Computed values

Compound, Symmetry, Case, Theory, Remark, Result, experiment
α-gallium sesquioxide (0001) surface, "R-3c, #167", d_slab = 6.7 Å, PBEsol, -, surface energy σ 1.02 J/m2, -
ordered Sc0.5Ga0.25Al0.25N, "P3m1, #156", -, PBE, -, calculated largest energy gap near the Fermi level 2.782 eV; calculated energy gap between occupied and unoccupied states 2.782 eV, -
rock-salt magnesium monoxide, -, -, r²SCAN+rVV10, doubtful: it includes the strain energy of another functional's geometry, E_f -3.09 eV atom⁻¹, "formation enthalpy = -601.7 kJ/mol (298 K, coarse-crystalline)"
antifluorite K2O, Fm-3m, "(110) surface, 9.0 Å film", PBEsol, -, calculated energy gap 1.17 eV, -
trihafnium tetranitride, "I41/amd, #141", "Al incorporated on the Hf sublattice (4-fold site), site fraction 1/12", PBEsol, -, energy of substitution 3.17 eV, -
KBa2AsBr2, Amm2, "Sr substituting for Ba, 1 in 8", MACE-MPA-0 (machine-learned potential), -, energy of substitution 0.10 eV, -
H-LaBO3, P21/m, "(010) surface, 7.7 Å film", r2SCAN, -, valence band maximum below the vacuum level 6.50 eV, -
Bi3Ga2In, "P3m1, #156", -, MACE-MPA-0 (machine-learned potential), -, B_0 37 GPa, -
Co3FeS8, "R-3, #148", -, PBEsol, -, cell parameter a 7.607 angstrom; lattice parameter c 9.321 angstrom, -
W3Ta3C5, "Cm, #8", -, PET-MAD-S 1.6 (machine-learned potential), -, B_0 313 GPa, -
Pb3Si2C (1 0 0) surface, "I-4m2, #119", d_slab = 6.2 Å, RPBE, doubtful: it includes the strain energy of another functional's geometry, surface energy σ 0.09 J/m2, -
Ti2ZrPb3O9, "Pmm2, #25", "N incorporated on the O sublattice (site 1 of 6), 5.56% N substitution", PBE, -, cell parameter a 3.938 angstrom; b lattice parameter 11.62 angstrom; lattice parameter c 4.821 angstrom; average bond length at the dopant site (2 nearest neighbors) 2.083 angstrom; volume change per atom 2.442 %, -
Ni4HfAs2 (0 0 1) surface, "P42/mnm, #136", d_slab = 5.6 Å, revPBE, doubtful: it includes the strain energy of another functional's geometry, surface energy σ 1.52 J/m2, -
HfTaTe4, P2/m, "sheet, 4 layers", r²SCAN+D3(BJ), -, calculated energy gap 0.00 eV, -
spinel magnesium scandium selenide, -, -, PBE, doubtful: it includes the strain energy of another functional's geometry, E_f -1.57 eV atom⁻¹, -
ordered Hg0.5Zn0.5S, "P3m1, #156", "Li incorporated on the Hg sublattice, site fraction 1/9", PBE0, -, calculated largest energy gap near the Fermi level 1.412 eV; calculated energy gap between occupied and unoccupied states 0.844 eV; total spin magnetic moment of the cell 1 μB; maximum site-projected spin moment 0.074 μB, -
heazlewoodite (trinickel disulphide), -, "(0001)-oriented surface, d_slab = 4.8 Å", RPBE, -, density of electronic states g(E) within roughly 0.2 eV on either side of the Fermi level 1.285 states/eV per atom, -
ordered In0.5Ga0.5Se, "P3m1, #156", "sheet, 3-layer", PBE0@PBE, -, calculated minimum vertical band gap 1.994 eV, -
ordered Cd0.75Zn0.25Se0.25Te0.75, "R3m, #160", "As incorporated on the Te sublattice (next to 1 Cd and 3 Zn), site fraction 1/12", WC, -, calculated largest energy gap near the Fermi level 0.404 eV; calculated energy gap between occupied and unoccupied states 0.000 eV, -
NiCoFe2 (1 1 0) surface, "P4/mmm, #123", d_slab = 6.1 Å, PBE, -, work function Φ 4.87 eV, -
Al5P2As3, R3m, "(11-20) surface, 8.0 Å film", r2SCAN, -, CBM depth below vacuum 4.18 eV, -
Cr2Ti3N5, "R-3m, #166", "C incorporated on the N sublattice (next to 6 Ti), 20% C substitution", r2SCAN, not the ground state, density of electronic states g(E) within roughly 0.4 eV on either side of the Fermi level 0.246 states/eV per atom; DOS spin polarization near E_F -19.29 %; total spin magnetic moment of the cell 5.137 μB; maximum site-projected spin moment 2.346 μB, -
AlGa3In2P6, "Cm, #8", -, GFN1-xTB (tight binding), -, volume per atom 23.2 Å^3/atom, -
AlScLa2O6, "R-3, #148", -, PBEsol, -, "average ε_∞ 4.974; n_avg (long-wavelength limit, mean over directions) 2.230; extraordinary minus ordinary refractive index -0.070", -
HfSiC2 (11-20) surface, "P3m1, #156", d_slab = 8.3 Å, LDA, -, surface energy σ 1.70 J/m2, -
lithium metatitanate, "Immm, #71", -, PBEsol, -, calculated minimum vertical band gap 2.419 eV, -
ScYAs2 (1 1 0) surface, "P4/mmm, #123", d_slab = 5.6 Å, PBEsol, -, nearest-neighbor distance averaged over all atoms 2.731 angstrom; film thickness (nucleus to nucleus) 3.085 angstrom; minimum atomic pair distance r_min 2.658 angstrom, -
Cu3Au-type Pt3Ti (1 1 1) surface, -, d_slab = 6.8 Å, optB88-vdW, -, calculated energy gap 0.00 eV, -
cubic indium mononitride (1 1 0) surface, -, d_slab = 7.1 Å, PBEsol, -, valence band maximum below the vacuum level 5.36 eV, -
Ti3NbSi8, Cm, "Hf substituting for Ti (site 1 of 2), 1 in 6", PBE, -, density of electronic states g(E) within roughly 0.4 eV on either side of the Fermi level 0.355 states/eV per atom, -
Hf3S5Te, -, sheet, RPBE, doubtful, valence band maximum below the vacuum level 5.00 eV, -
LaMn2Ge2, I4/mmm, "(101) surface, 11.4 Å film", PBE, -, magnetic moment per atom 1.00 Bohr magnetons per atom, -